r2SCAN molecular dynamics gives one impact of a neutral 25 eV Xe atom on surface-fluorinated monoclinic HfO2(-111) (F areal density 18.3 nm⁻²) (vertical incidence, aimed 0.1 Å from the highest Hf, line passing 0.54 Å from an F at z = +1.8 Å and 0.10 Å from an Hf at z = 0 (z up from the top), slab 0 K) (remark: not checked against measurements; the total energy wasn't well conserved; one trajectory, not a mean) a kinetic energy of the reflected Xe of 1.30 eV and a share of its energy that the reflected Xe keeps of 5.2 %.